DFT results

| formula | system | functional | zero-point energy correction to the reaction energy, from separated reactants to product [eV] |
|---|---|---|---|
| bare tetragonal SrTiO3(001), TiO2-ended | etch step HCl(g) → Cl (on 1 Ti) + H (on 1 O) (HCl splitting its H-Cl bond, starting over Ti and O), 1.21 nm² cell | r2SCAN+rVV10 | 0.16 |